crystal; symmetry; system; theory; remark; result
HZO; Pc, #7; F-for-O substitution adjacent to a F-for-O substitution, polar orthorhombic phase, Hf and Zr in alternate (001) planes, charge +1, spin 1/2, on the O site with 1 Hf and 2 Zr at a mean 2.11 Å and the O site with 2 Hf and 1 Zr at a mean 2.11 Å, about C1 symmetry, nucleus: Zr with 5 O at 2.13 to 2.22 Å and 2 F at 2.18 to 2.33 Å, with the most spin; PBEsol on HSE06 geometries; "not checked against measurements; this charge is never the stable one; the sign means little, as η is near 1"; ⁹¹Zr quadrupole coupling constant CQ 43.2 MHz
baddeleyite (zirconium dioxide); -; Cr-for-Zr substitution, charge -1, spin 3/2, about C1 symmetry, nucleus: Zr with 7 O at 2.05 to 2.27 Å, 3.12 Å from the atom with the most spin; PBEsol on HSE06 geometries; not checked against measurements; ⁹¹Zr quadrupole coupling constant CQ -22.7 MHz
ZrSiO4; I41/amd; vacancy of Si, charge 0, spin 1, about C1 symmetry, nucleus: Zr with 8 O at 1.97 to 2.37 Å, 4.27 Å from the atom with the most spin; r2SCAN on HSE06 geometries; "a lower, rearranged state exists; the state is in doubt"; "⁹¹Zr quadrupole coupling constant CQ -43.9 MHz; integrated spin magnetization in the atom's Voronoi volume 0.004 electrons"
w-aluminum nitride; -; Zr-for-Al substitution adjacent to a Ge-for-Al substitution, charge -1, spin 1/2, about Cs symmetry, nucleus: Zr with 4 N at 2.01 to 2.28 Å and 1 Ge at 2.60 Å, part of the defect and with the most spin; PBEsol on HSE06 geometries; not checked against measurements; ⁹¹Zr quadrupole coupling constant CQ 39.4 MHz